Compound & Space group & System & Method & Remark & Result \\
\hline
Zn8SeTe7 & Pmm2 & +1.2% shear strain between [100] and [001] & DFT (PBEsol) & doubtful & extinction coefficient at 589 nm 0.253; extinction coefficient at 193 nm 2.519 \\
Co5MoPtTa & P4/mmm, no. 123 & - & DFT (PBEsol) & - & net moment 0.17 μB/atom \\